Computed values

When HfZr₅ (space group Cmmm) is calculated with DFT-r2SCAN, the CIE L* is 79, the a* coordinate in CIELAB color space is 2, the b* value is 3 and the C* is 3.